First-principles data

PtAu(101) surface (space group P4/nmm), 10.6 Å thick | DFT (PBEsol) | average nearest-neighbor distance ⟨d_NN⟩: 2.717 Å | film thickness measured between the outermost atomic centers: 9.897 Å | minimum nearest-neighbour distance: 2.631 Å
Ta8Ru (space group I4/mmm) | MACE-MPA-0 (machine-learned potential) | elastic tensor component C44: 60.01 GPa | VRH Poisson's ratio: 0.373 | speed of sound (longitudinal, polycrystalline): 4.467 km s⁻¹ | shear sound speed (polycrystalline): 2.011 km s⁻¹ | Θ_D (elastic): 259.1 K
PtAuAg2 (space group Pmm2), neutral Ag vacancy defect (next to 6 Ag, 4 Au and 2 Pt), 32 atoms per supercell | r2SCAN meta-GGA | average nearest-neighbor outward relaxation at the defect site: -0.042 Å | maximum host-atom displacement: 0.073 Å
hexagonal Gd2O3 (space group P-3m1), Mo substituting for Gd, 1 in 12 | RS-DDH (remark: doubtful) | calculated width of the largest electronic gap close to E_F: 3.750 eV [experimental value: undoped Gd2O3 (bixbyite, Ia-3): band gap 5.3 eV]
MgLaSn (space group Fmmm) | r2SCAN meta-GGA | bulk modulus B: 53 GPa
Ti2WNi (space group Cmmm) | HSE06 hybrid DFT (remark: doubtful: the cells may be in different spin or electronic states, so their differences needn't come from the stated change) | bulk modulus B: 182 GPa
lautite (CuAsS) (space group Pnma), Cl replacing S, 1 of 8 replaced | r2SCAN meta-GGA | electronic DOS in a window of about ±0.4 eV centered on the Fermi energy: 0.204 states/eV per atom
ordered CdS0.125Se0.875 (space group P3m1), In replacing Cd (site 7 of 8), 1 of 24 replaced | r2SCAN meta-GGA | cell length a: 4.329 Å | unit-cell edge length c: 28.25 Å | mean distance between the dopant and its 4 nearest neighbours: 2.625 Å | volume change per atom: 0.857 %
Fe5Pt2PdNi2 (space group P4mm) | PET-OMat-S (machine-learned potential) | bulk modulus B: 173 GPa
Ba2Cu3O5 (space group Cmmm), neutral O vacancy defect (site 3 of 3), 50 atoms per supercell | HSE06 hybrid DFT | electronic DOS in a window of about ±0.4 eV centered on the Fermi energy: 0.187 states/eV per atom
V2Pt3S3Se7 (space group Cm), sheet, 1 layer | r2SCAN+D3(BJ) (remark: doubtful) | electron affinity χ: 5.10 eV
CaMg4Sn3 (space group P4/mmm), Cd substituting for Mg, 12.5% Cd | r2SCAN+SOC | electronic DOS in a window of about ±0.4 eV centered on the Fermi energy: 0.205 states/eV per atom
ordered MgSe0.5Te0.5(110) surface (space group P4/mmm), 17.1 Å thick | HSEsol | calculated E_g (direct): 1.681 eV
orthorhombic BeSiN2 (space group Pna2_1), Se replacing Si, 1 of 8 replaced | HSE06 hybrid DFT | cell length a: 4.978 Å | unit-cell parameter b: 5.745 Å | unit-cell edge length c: 4.760 Å | mean distance between the dopant and its 4 nearest neighbours: 2.007 Å | volume change per atom: 2.766 %
CaLa5Au6 (space group C2/m) | r2SCAN+SOC | electronic DOS in a window of about ±0.4 eV centered on the Fermi energy: 0.737 states/eV per atom
HfIrGa5 (space group P4/mmm) | r2SCAN-L | electronic DOS in a window of about ±0.4 eV centered on the Fermi energy: 0.354 states/eV per atom
Mg3RhAl3Si2 (space group P-62m) | OFR2 (remark: doubtful: it includes the strain energy of another functional's geometry) | formation energy from the elements: -0.33 eV per atom
BiVO4 (space group C2) | DFT (PBEsol) | calculated energy band gap: 2.81 eV
LaAuSTe (space group Pbcm), I replacing S, 1 of 8 replaced | MACE-MPA-0+D3(BJ) (machine-learned potential) | substitution energy E_sub: 0.85 eV
ScFe4As2(100) surface (space group P4_2/mnm), 3.5 Å thick | DFT-LDA | electronic DOS in a window of about ±0.2 eV centered on the Fermi energy: 0.782 states/eV per atom | near-E_F spin polarization: 10.07 % | largest single-site spin moment (m_max): 2.751 Bohr magnetons
CuI (space group P-3m1), sheet, 2 layers | v2-sregTM | ionisation energy: 4.90 eV [experimental value: CuI (F-43m): ionisation energy 5.2 eV]
CoCuAl5(11-20) surface (space group R3m), 4.2 Å thick | optPBE-vdW (remark: doubtful: it includes the strain energy of another functional's geometry) | surface energy γ: 1.23 J/m²
NiAs-type PtSn (space group P6_3/mmc), Ge replacing Sn, x_Ge = 6.25% | optB88-vdW | electronic DOS in a window of about ±0.4 eV centered on the Fermi energy: 0.368 states/eV per atom
Fe2Co2Pd, (101)-oriented slab, film thickness ~11 Å, plane indexed on the ordered lattice, Mn replacing the outermost Co atoms | DFT (PBEsol) | magnetization M: 2.05 μB per atom